* zinc blende GaN with Li on 4.17% of the cation sites and Ta on 4.17% of the cation sites, stress-free, one quasi-random Ga44Li2Ta2N48 cell: HSE06 on r2SCAN+rVV10 geometries (remark: not checked against measurements) energy relative to the wurtzite phase 51.9 meV per formula unit
* HfZrO4 (HZO) (space group Pc), pair made of W at the Hf position and H at an interstitial site, μ_tot(q = +1) = 2 μB, μ_tot(q = 0) = 1 μB, q = +1 in a metastable atomic configuration: HSE06 (remark: a lower electronic state was found; one vibration describes it poorly; the host also self-traps holes; such barriers missed their lab check, and real ones can be far lower) classical thermal barrier for hole capture from the 1D configuration-coordinate model, starting charge state 0 0.13 eV
* amorphous indium-gallium oxide (3:1 In:Ga), O atom (bonded to 1 In and 2 Ga; 1.92 Å from the defect) at interstitial H (charge +1; as a hydroxyl; nearest metals Ga at 2.2 Å, In at 2.6 Å, In at 2.6 Å, In at 2.7 Å and In at 2.7 Å): r²SCAN (remark: such values missed their lab check; a learned potential made the glass) C_Q(¹⁷O) 4.74 MHz, η (EFG) 0.75
* bare W(110) facet, reaction SiH2Cl* → SiH2* + Cl* (further dissociation; following SiH2Cl2 → SiH2Cl* + Cl*; the grafted Si is bonded to three W of the surface), 1.13 nm² supercell: RPBE//r2SCAN+rVV10 (remark: not checked against measurements) reaction energy ΔE -0.52 eV